First-principles data

We ran CCSD(T)//PBE0-D3(BJ) on the gas-phase reaction BMe2(OMe) → BHMe2 + HCHO (remark: not checked against measurements) and found that its reaction enthalpy at 298 K is 229.9 kJ/mol. When CHCC(a) → CH(a) + C2(a), θ-CuAl2(001), Al termination is calculated with harmonic transition-state theory on rev-vdW-DF2 (remark: this method missed its lab check on barriers), the log10 of the backward rate constant in s⁻¹ (300 °C, per site at unit coverages) is 1.0. When a hydrogen atom occupying a phosphorus lattice site (HP) in ZB indium phosphide (off-centre H configuration, q = +2, n_def = 1 × 10^20 cm^-3, phonon–electron scattering omitted) is calculated with PBEsol (partly with r2SCAN force constants) + T-matrix and Boltzmann transport (remark: the same calculation in r2SCAN missed its lab check on dopants that give free carriers; the defect's scattering is probably a little low), the lattice thermal conductivity at 300 K (free paths limited by boundaries to 20 nm) is 2.97 W/(m K), the lattice thermal conductivity at 300 K (free paths limited by boundaries to 100 nm) is 4.97 W/(m K) and the lattice thermal conductivity at 300 K (free paths limited by boundaries to 1000 nm) is 7.42 W/(m K). When an O atom (bonded to 3 In and 1 Zn at 1.99 to 2.24 Å) in amorphous In-Ga-Zn-O (In:Ga:Zn = 3:1:1) (undefected host, quenched structure no. 1) is calculated with DFT (r2SCAN) (remark: such values missed their lab check; a learned potential made the glass), the quadrupole coupling C_Q of ¹⁷O is 2.67 MHz and the field-gradient asymmetry η is 0.71. When dissociative ionization of gaseous MoCl2(CO)2 into MoCl(CO)2 + Cl⁺ + 2 e⁻ by electron impact is calculated with B2GP-PLYP-D3(BJ)//ωB97X-D3(BJ) (remark: not checked against measurements; a ground state's spin is unsure), the thermochemical threshold energy at 0 K is 16.95 eV. When the sublimation Al2(NiPr2)2H4(s) → Al2(NiPr2)2H4(g) (molecular crystal, space group C2/c, 2 formula units per primitive cell) is calculated with rev-vdW-DF2 (remark: this method missed its lab check on differences between like compounds; probably too high, as the crystal has no thermal expansion or disorder; a very soft mode may overstate the entropy and pressure), the sublimation entropy at 298 K and 1 bar is 218 J/(mol K). When an aluminum atom occupying a carbon lattice site (AlC) in 4H-silicon carbide (P6_3mc) (hexagonal C position in the 4H lattice, charge q = +1, 2 unpaired e⁻, free-carrier scattering omitted, defects at 1E20/cm3) is calculated with PBEsol (partly with r2SCAN force constants) + T-matrix and Boltzmann transport (remark: the same calculation in r2SCAN missed its lab check on dopants that give free carriers; the defect's scattering is probably a little low; leaves out scattering by the defect's spin or reorientation; from a small supercell, whose images affect the defect strongly; sensitive to a small gap between the defect's levels), the mean phonon-defect scattering rate (2 THz) is 1.4 ns⁻¹, the mean phonon-defect scattering rate (3 THz) is 11 ns⁻¹, the mean phonon-defect scattering rate (4 THz) is 230 ns⁻¹, the mean phonon-defect scattering rate (6 THz) is 180 ns⁻¹, the mean phonon-defect scattering rate (8 THz) is 220 ns⁻¹ and the mean phonon-defect scattering rate (12 THz) is 140 ns⁻¹. When the loss of one O atom from adsorbed CHCO to the Rh(111) surface, leaving CHC* and O*, at an oxygen precoverage of 6.0 atoms per nm² (supercell area of 1.01 nm²) is calculated with optB88-vdW//rev-vdW-DF2 (remark: the same calculation in rev-vdW-DF2 missed its lab check on clean surfaces' barriers; the barrier may be too high, as the path starts above the reactants' lowest state; the layer rearranges into a higher form than its reference, and a lower one may exist), the activation barrier from the adsorbed reactant is 2.58 eV, the reverse activation barrier from the separately adsorbed products is 1.43 eV and the energy of the transition state less that on the clean surface, both relative to the gas is 1.24 eV.